First-principles data

Crystal  Symmetry  System  Theory  Remark  Workfunction [eV]
CaSn2  -  (10-10) film, about 12 Å thick, with Pb for the outermost Sn  PBEsol+D3(BJ)  doubtful  4.11
Pd6La2P  -  slab cut parallel to the (0001) plane, about 11 Å thick (on the ordered crystal's own axes), with Ni for the outermost Pd  HSE06  -  3.80
(111) cubic Zn2Pd6B surface  Fm-3m, #225  4.6 Å film  BEEF-vdW  -  5.16
(10-10) rhombohedral NiPd5 surface  R32, #155  6.7 Å film  r2SCAN  -  4.59